First-principles data

When TaCoIrPt [Pmmm] is calculated with DFT (r2SCAN), the EFG V_zz (Ta) is -5.45 ×10²¹ V/m², the Ta-site field-gradient asymmetry parameter is 0.86, the size of the Ta NMR quadrupolar coupling C_Q is 418 MHz, the highest-frequency Ta NQR line is 82.4 MHz, the EFG V_zz (Co) is -2.00 ×10²¹ V/m² and the Co-site field-gradient asymmetry parameter is 0.80. We ran DFT (r2SCAN) on SrCaGe₃ [Cmcm] and found that its EFG V_zz (Sr) is -2.84 ×10²¹ V/m², its Sr-site field-gradient asymmetry parameter is 0.24, its size of the Sr NMR quadrupolar coupling C_Q is 21.0 MHz, its highest-frequency Sr NQR line is 3.48 MHz, its EFG V_zz (Ca) is 0.63 ×10²¹ V/m² and its Ca-site field-gradient asymmetry parameter is 0.72. We ran r²SCAN+rVV10 on Tl₆MgBr₈ [Fm3̄m] and found that its EFG V_zz (Tl) is 7.16 ×10²¹ V/m², its Tl-site field-gradient asymmetry parameter is 0.43 and its EFG V_zz (Mg) is 0.00 ×10²¹ V/m². We ran r²SCAN+rVV10 on LaZn₂Sb₂ [P3̄m1] and found that its EFG V_zz (La) is 0.36 ×10²¹ V/m², its La-site field-gradient asymmetry parameter is 0.00, its size of the La NMR quadrupolar coupling C_Q is 1.78 MHz, its highest-frequency La NQR line is 0.381 MHz, its EFG V_zz (Zn) is 0.06 ×10²¹ V/m² and its Zn-site field-gradient asymmetry parameter is 0.00.